Simulation summary

Within PBEsol, diffusion of Zn along the fcc Cu Σ5 (210)[001] symmetric tilt GB (remark: the same calculation in r2SCAN missed its lab check) is found to have an excess energy of Zn on a substitutional site over the most favorable Zn configuration there of 0.00 eV, a substitutional zinc–copper vacancy pair energy relative to the most stable zinc state there of 0.30 eV and an interstitial or interstitialcy Zn defect energy, with the most stable Zn state there as zero of 0.33 eV. Zn in fcc Al: grain-boundary diffusion, Σ9 (221)[1-10] symmetric tilt was studied in r2SCAN (remark: this method missed its lab check), where its excess energy of Zn on a substitutional site over the most favorable Zn configuration there equals 0.00 eV, its substitutional zinc–aluminum vacancy pair energy relative to the most stable zinc state there equals 0.48 eV and its interstitial or interstitialcy Zn defect energy, with the most stable Zn state there as zero equals 0.32 eV.